elementary step CH3CH(CH3)NCCHNC(CH)CH3* → CH3CH(CH3)NCCHNC(C)CH3* + H* at the Al/Co-terminated (110) surface of CoAl
functional: harmonic transition-state theory on optB88-vdW//rev-vdW-DF2
remark: the same calculation in rev-vdW-DF2 missed its lab check on barriers; the program warned about an electronic state
log10 of the rate constant of the forward reaction in s⁻¹ at 200 °C: 6.5
log10 of the rate constant of the forward reaction in s⁻¹ at 300 °C: 7.7
log10 of the rate constant of the forward reaction in s⁻¹ at 400 °C: 8.5

splitting of adsorbed cyclo[CH(SiI3)CHCHCHCH] into surface-bound Cp and SiI3 fragments on the PtSi(011) slab terminated by silicon (cell edges b < a < c)
functional: harmonic transition-state theory on optB88-vdW//rev-vdW-DF2
remark: the same calculation in rev-vdW-DF2 missed its lab check on barriers
log10 of the rate constant of the forward reaction in s⁻¹ at 200 °C: 0.9
log10 of the rate constant of the forward reaction in s⁻¹ at 300 °C: 3.2
log10 of the rate constant of the forward reaction in s⁻¹ at 400 °C: 4.9
log10 of the reaction probability per gas-surface collision at 300 °C: 0.0

Ir(CH2CHCH2)(CH2CHCH)* → Ir(CH2CHCH2)* + CH2CHCH* on Ir(211)
functional: harmonic transition-state theory on rev-vdW-DF2
remark: this method missed its lab check on barriers
log10 of the rate constant of the forward reaction in s⁻¹ at 200 °C: 8.0
log10 of the rate constant of the forward reaction in s⁻¹ at 300 °C: 8.9
log10 of the rate constant of the forward reaction in s⁻¹ at 400 °C: 9.5
common logarithm of the rate constant of the back reaction in s⁻¹ per site, at 300 °C and unit coverages: 5.6

loss of one H atom from adsorbed CHOH to the Mo(321) surface, leaving COH* and H*
functional: harmonic transition-state theory on optB88-vdW//rev-vdW-DF2
remark: the same calculation in rev-vdW-DF2 missed its lab check on barriers
log10 of the rate constant of the forward reaction in s⁻¹ at 200 °C: 10.1
log10 of the rate constant of the forward reaction in s⁻¹ at 300 °C: 10.7
log10 of the rate constant of the forward reaction in s⁻¹ at 400 °C: 11.1
common logarithm of the rate constant of the back reaction in s⁻¹ per site, at 300 °C and unit coverages: 3.4

dissociation of MoO(HCl)NCl* into MoONCl* and HCl* on Mo/N-terminated β-Mo2N(001)
functional: harmonic transition-state theory on optB88-vdW//rev-vdW-DF2
remark: the same calculation in rev-vdW-DF2 missed its lab check on barriers; a bond is so stretched that an adsorbate may be little more than its pieces
log10 of the rate constant of the forward reaction in s⁻¹ at 200 °C: 9.4
log10 of the rate constant of the forward reaction in s⁻¹ at 300 °C: 10.0
log10 of the rate constant of the forward reaction in s⁻¹ at 400 °C: 10.5

the reaction SiHF2* → SiF2* + H* on Ni-terminated δ-Ni2Si(100) (axes b < a < c)
functional: harmonic transition-state theory on optB88-vdW//rev-vdW-DF2
remark: the same calculation in rev-vdW-DF2 missed its lab check on barriers
log10 of the rate constant of the forward reaction in s⁻¹ at 200 °C: 10.1
log10 of the rate constant of the forward reaction in s⁻¹ at 300 °C: 10.8
log10 of the rate constant of the forward reaction in s⁻¹ at 400 °C: 11.3

CH4(ads) → CH3(ads) + H(ads) on NiSi(010) (Ni/Si termination, b < a < c)
functional: harmonic transition-state theory on RPBE//rev-vdW-DF2
log10 of the rate constant of the forward reaction in s⁻¹ at 200 °C: -4.7
log10 of the rate constant of the forward reaction in s⁻¹ at 300 °C: -2.1
log10 of the rate constant of the forward reaction in s⁻¹ at 400 °C: -0.3
common logarithm of the rate constant of the back reaction in s⁻¹ per site, at 300 °C and unit coverages: -1.8
log10 of the reaction probability per gas-surface collision at 300 °C: -15.4

cleavage of hydrogen from surface-bound AlH2Cl, with AlHCl and H both staying adsorbed, on Al3Ti(110) terminated by aluminum
functional: harmonic transition-state theory on RPBE//rev-vdW-DF2
log10 of the rate constant of the forward reaction in s⁻¹ at 200 °C: 9.7
log10 of the rate constant of the forward reaction in s⁻¹ at 300 °C: 10.4
log10 of the rate constant of the forward reaction in s⁻¹ at 400 °C: 10.9
common logarithm of the rate constant of the back reaction in s⁻¹ per site, at 300 °C and unit coverages: 11.0
log10 of the reaction probability per gas-surface collision at 300 °C: 0.0

reaction Al(N(CH3)2)(Cp)* → Al(Cp)* + N(CH3)2* on Al-terminated γ-TiAl(110)
functional: harmonic transition-state theory on rev-vdW-DF2
remark: this method missed its lab check on barriers
log10 of the rate constant of the forward reaction in s⁻¹ at 200 °C: 3.7
log10 of the rate constant of the forward reaction in s⁻¹ at 300 °C: 5.4
log10 of the rate constant of the forward reaction in s⁻¹ at 400 °C: 6.6
common logarithm of the rate constant of the back reaction in s⁻¹ per site, at 300 °C and unit coverages: 7.5

surface reaction Al(CH3CH(CH2)CH3)2Cl(ads) → Al(CH3CH(CH2)CH3)2(ads) + Cl(ads) on Al3Ta(110) with Al termination
functional: harmonic transition-state theory on rev-vdW-DF2
remark: this method missed its lab check on barriers; a pose with a barely broken bond is lower
log10 of the rate constant of the forward reaction in s⁻¹ at 200 °C: 8.5
log10 of the rate constant of the forward reaction in s⁻¹ at 300 °C: 9.2
log10 of the rate constant of the forward reaction in s⁻¹ at 400 °C: 9.7

surface reaction AlCl2* + NiCl2* ⟶ AlCl3* + NiCl* on the Al/Ni-terminated NiAl(110) slab
functional: harmonic transition-state theory on rev-vdW-DF2
remark: this method missed its lab check on barriers; the saddle is only one stage's, and another may be higher; DFT didn't follow the whole path
log10 k_fwd (s⁻¹ per site, unit coverages) at 200 °C: 8.7
log10 k_fwd (s⁻¹ per site, unit coverages) at 300 °C: 9.3
log10 k_fwd (s⁻¹ per site, unit coverages) at 400 °C: 9.7
common logarithm of the rate constant of the back reaction in s⁻¹ per site, at 300 °C and unit coverages: 8.8

Co(PF3)* → Co* + PF3* on the Co(0001) surface
functional: harmonic transition-state theory on r2SCAN+rVV10//rev-vdW-DF2
remark: the same calculation in rev-vdW-DF2 missed its lab check on barriers; a bond is so stretched that an adsorbate may be little more than its pieces; a ligand is bound by another atom than usual; no saddle, as the path falls straight to the products
log10 of the rate constant of the forward reaction in s⁻¹ at 200 °C: 12.4
log10 of the rate constant of the forward reaction in s⁻¹ at 300 °C: 12.4
log10 of the rate constant of the forward reaction in s⁻¹ at 400 °C: 12.4

decomposition step of surface-bound cyclic CH2CH2CH2CH2CH to cyclic CH2CH2CH2CHCH plus adsorbed H on Rh(111)
functional: harmonic transition-state theory on optB88-vdW//rev-vdW-DF2
remark: the same calculation in rev-vdW-DF2 missed its lab check on barriers; the saddle is mainly another motion than the bond's breaking
log10 of the rate constant of the forward reaction in s⁻¹ at 200 °C: 9.8
log10 of the rate constant of the forward reaction in s⁻¹ at 300 °C: 10.3
log10 of the rate constant of the forward reaction in s⁻¹ at 400 °C: 10.7
common logarithm of the rate constant of the back reaction in s⁻¹ per site, at 300 °C and unit coverages: 6.2

the reaction CH2NCCH* → CHCNCH* + H* on Ru(10-11)
functional: harmonic transition-state theory on RPBE//rev-vdW-DF2
log10 of the rate constant of the forward reaction in s⁻¹ at 200 °C: 7.1
log10 of the rate constant of the forward reaction in s⁻¹ at 300 °C: 8.2
log10 of the rate constant of the forward reaction in s⁻¹ at 400 °C: 9.0
common logarithm of the rate constant of the back reaction in s⁻¹ per site, at 300 °C and unit coverages: 8.1
log10 of the reaction probability per gas-surface collision at 300 °C: 0.0

Ta(NH2)(HI)I3* → Ta(NH2)I3* + HI* on the N-terminated ε-TaN(10-11) surface
functional: harmonic transition-state theory on RPBE//rev-vdW-DF2
remark: further bonds break past the saddle
log10 of the rate constant of the forward reaction in s⁻¹ at 200 °C: 13.0
log10 of the rate constant of the forward reaction in s⁻¹ at 300 °C: 13.1
log10 of the rate constant of the forward reaction in s⁻¹ at 400 °C: 13.1
common logarithm of the rate constant of the back reaction in s⁻¹ per site, at 300 °C and unit coverages: 5.2

splitting of chemisorbed Si3H8 into adsorbed SiH3SiH2SiH2 and a hydrogen adatom on Si-terminated C54-type TiSi2(111)
functional: harmonic transition-state theory on r2SCAN+rVV10//rev-vdW-DF2
remark: the same calculation in rev-vdW-DF2 missed its lab check on barriers; it probably has a faster way to split
log10 of the rate constant of the forward reaction in s⁻¹ at 200 °C: 11.2
log10 of the rate constant of the forward reaction in s⁻¹ at 300 °C: 11.5
log10 of the rate constant of the forward reaction in s⁻¹ at 400 °C: 11.7
common logarithm of the rate constant of the back reaction in s⁻¹ per site, at 300 °C and unit coverages: 7.9
log10 of the reaction probability per gas-surface collision at 300 °C: -0.1